zinc-blende CdTe (F-43m, #216), interstitial H atom (H<sub>i</sub>), charge -1, atom: Te with 4 Cd at 2.80 to 3.33 Å, 5.3 Å from the defect | r²SCAN ΔSCF (remark: such values missed their lab check, which had only other elements) | core-level Te 3d binding-energy shift (relative to the perfect crystal): -0.48 eV | initial-state part of the Te 3d shift (relative to the perfect crystal): -0.46 eV | final-state (screening) part of the Te 3d shift (relative to the perfect crystal): -0.02 eV